Simulation summary

Compound & Symmetry & Theory & Largest acousto-optic figure of merit for longitudinal sound [10⁻¹⁵ s³/kg] & Largest Brillouin figure n⁷p²/ρv [10⁻⁹ m² s/kg] & Change of the mean refractive index with pressure [10⁻³ per GPa] & Largest stress-optic coefficient [per TPa] \\
\hline
Ba$_{3}$O$_{7}$Zr$_{2}$ & I4/mmm, no. 139 & r2SCAN+rVV10 & 1.15 & 44.8 & 1.49 & 3.49 \\